Simulation summary

am-InGaZnO<sub>4</sub>, O atom (bonded to 1 In and 2 Ga; 3.51 Å from the defect) at an O vacancy holding two H (charge +2; as one H on metal and a hydroxyl; the missing O was bonded to 2 In and 1 Zn; nearest metals In at 2.0 Å, In at 2.3 Å, Zn at 2.7 Å, Ga at 3.4 Å and Ga at 3.6 Å) by HSE06 on r2SCAN geometries (remark: such values missed their lab check; a learned potential made the glass; the structure isn't a minimum in HSE06) => ¹⁷O C_Q -3.39 MHz
amorphous In-Ga-Zn oxide (In:Ga:Zn = 1:3:2), O atom (bonded to 2 Ga and 1 Zn; 2.69 Å from the defect) at an O vacancy holding one H (charge -1; as H on metal; the missing O was bonded to 1 In and 3 Ga; nearest metals Ga at 1.8 Å, Ga at 2.2 Å, In at 2.2 Å, Ga at 2.4 Å and Ga at 3.0 Å) by r2SCAN meta-GGA (remark: such values missed their lab check; a learned potential made the glass; metals trap two of the electrons, and in HSE06 such forms are almost never as stable as charge +1; includes a lasting rearrangement of the glass) => ¹⁷O C_Q 4.53 MHz, quadrupole asymmetry parameter η 0.64
amorphous multicomponent oxide with In, Ga and Zn cations in a mole ratio of 2:3:1, O atom (bonded to 1 In, 1 Ga and 1 Zn at 1.86 to 2.04 Å), pristine structure from quench run 2 by LAK on r2SCAN geometries (remark: such values missed their lab check; a learned potential made the glass) => ¹⁷O C_Q 4.47 MHz
amorphous In-Ga-O with In:Ga = 1:1, O atom (bonded to 1 In and 2 Ga; 2.90 Å from the defect) at an O vacancy (charge +2; the missing O was bonded to 2 In and 1 Ga; nearest metals In at 2.1 Å, Ga at 2.5 Å, In at 2.6 Å, In at 3.2 Å and In at 3.3 Å) by HSE06 on r2SCAN geometries (remark: such values missed their lab check; a learned potential made the glass; includes a lasting rearrangement of the glass) => ¹⁷O C_Q 5.76 MHz
amorphous multicomponent oxide with In, Ga and Zn cations in a mole ratio of 1:1:2, O atom (bonded to 1 In, 1 Ga and 2 Zn at 1.90 to 2.28 Å), pristine structure from quench run 6 by HSE06 on r2SCAN geometries (remark: such values missed their lab check; a learned potential made the glass) => ¹⁷O C_Q 4.46 MHz
amorphous In2O3, O atom (of a hydroxyl; neighbours In at 2.24 Å (which has 6 O), In at 2.27 Å (6 O); H at 0.985 Å; 0.99 Å from the defect) at interstitial H (charge -1; as a hydroxyl; nearest metals In at 2.6 Å, In at 2.7 Å, In at 3.0 Å, In at 3.1 Å and In at 3.2 Å) by HSE06 on r2SCAN geometries (remark: such values missed their lab check; a learned potential made the glass; it may ionize in a larger cell; metals trap two of the electrons, and in HSE06 such forms are almost never as stable as charge +1; includes a lasting rearrangement of the glass) => ¹⁷O C_Q -5.22 MHz, quadrupole asymmetry parameter η 0.55
amorphous multicomponent oxide with In, Ga and Zn cations in a mole ratio of 4:2:3, O atom (bonded to 3 In and 1 Ga; 3.26 Å from the defect) at an O vacancy holding one H (charge +1; as H on metal; the missing O was bonded to 2 In and 2 Zn; nearest metals In at 2.0 Å, Zn at 2.2 Å, In at 2.3 Å, Zn at 2.6 Å and In at 3.4 Å) by r2SCAN meta-GGA (remark: such values missed their lab check; a learned potential made the glass) => ¹⁷O C_Q 2.89 MHz, quadrupole asymmetry parameter η 0.88
amorphous multicomponent oxide with In, Ga and Zn cations in a mole ratio of 3:1:1, O atom (bonded to 1 In and 3 Zn; 2.74 Å from the defect) at an O vacancy (charge 0; the missing O was bonded to 1 In and 3 Zn; nearest metals In at 1.2 Å, Zn at 2.0 Å, Zn at 2.4 Å, Zn at 2.8 Å and Zn at 3.3 Å) by LAK on r2SCAN geometries (remark: such values missed their lab check; a learned potential made the glass) => ¹⁷O C_Q 1.60 MHz
amorphous In-Ga-Zn oxide (In:Ga:Zn = 4:1:1), O atom (bonded to 3 In; 2.31 Å from the defect) at an O vacancy holding one H (charge +1; as H on metal; the missing O was bonded to 4 In; nearest metals In at 2.0 Å, In at 2.1 Å, In at 2.2 Å, In at 2.8 Å and In at 3.7 Å) by r2SCAN meta-GGA (remark: such values missed their lab check; a learned potential made the glass) => ¹⁷O C_Q 4.30 MHz, quadrupole asymmetry parameter η 0.69
amorphous Ga2O3, O atom (bonded to 3 Ga; 2.43 Å from the defect) at an O vacancy holding two H (charge 0; as two H on metals; the missing O was bonded to 4 Ga; nearest metals Ga at 1.8 Å, Ga at 2.1 Å, Ga at 2.2 Å, Ga at 2.3 Å and Ga at 3.2 Å) by HSE06 on r2SCAN geometries (remark: such values missed their lab check; a learned potential made the glass) => ¹⁷O C_Q 7.63 MHz
amorphous multicomponent oxide with In, Ga and Zn cations in a mole ratio of 2:1:1, O atom (bonded to 4 In at 2.16 to 2.40 Å), pristine structure from quench run 4 by r2SCAN with semicore states (remark: such values missed their lab check; a learned potential made the glass) => ¹⁷O C_Q -2.40 MHz
amorphous multicomponent oxide with In, Ga and Zn cations in a mole ratio of 5:1:3, O atom (bonded to 3 In and 1 Zn; 3.02 Å from the defect) at an O vacancy (charge 0; the missing O was bonded to 4 In; nearest metals In at 1.7 Å, In at 1.9 Å, In at 2.1 Å, In at 2.6 Å and Zn at 3.2 Å) by r2SCAN meta-GGA (remark: such values missed their lab check; a learned potential made the glass; it may ionize in a larger cell) => ¹⁷O C_Q 2.74 MHz, quadrupole asymmetry parameter η 0.49
amorphous In-Ga-O with In:Ga = 3:1, O atom (bonded to 4 In; 2.49 Å from the defect) at interstitial H (charge -1; as H on metal; nearest metals In at 1.8 Å, In at 1.9 Å, Ga at 3.1 Å, In at 3.2 Å and In at 3.4 Å) by r2SCAN meta-GGA (remark: such values missed their lab check; a learned potential made the glass; usually not the lowest form at this charge; includes a lasting rearrangement of the glass) => ¹⁷O C_Q -2.98 MHz, quadrupole asymmetry parameter η 0.31
amorphous In-Ga-O with In:Ga = 1:5, O atom (bonded to 3 Ga; 3.61 Å from the defect) at an O vacancy holding one H (charge -1; as H on metal; the missing O was bonded to 3 Ga; nearest metals Ga at 1.9 Å, Ga at 2.0 Å, Ga at 2.6 Å, Ga at 3.2 Å and Ga at 3.4 Å) by r2SCAN meta-GGA (remark: such values missed their lab check; a learned potential made the glass; metals trap two of the electrons, and in HSE06 such forms are almost never as stable as charge +1) => ¹⁷O C_Q 4.31 MHz, quadrupole asymmetry parameter η 0.51
amorphous In-Ga-Zn oxide (In:Ga:Zn = 3:1:2), O atom (bonded to 2 In and 1 Ga at 1.85 to 2.20 Å), defect-free, quenched sample 1 by r2SCAN with semicore states (remark: such values missed their lab check; a learned potential made the glass) => ¹⁷O C_Q 4.35 MHz
amorphous In-Ga-Zn oxide (In:Ga:Zn = 5:1:6), O atom (bonded to 1 In and 2 Zn; 3.68 Å from the defect) at interstitial H (charge +1; as a hydroxyl; nearest metals Zn at 2.5 Å, In at 2.6 Å, In at 2.7 Å, In at 3.1 Å and Ga at 3.2 Å) by HSE06 on r2SCAN geometries (remark: such values missed their lab check; a learned potential made the glass) => ¹⁷O C_Q 4.94 MHz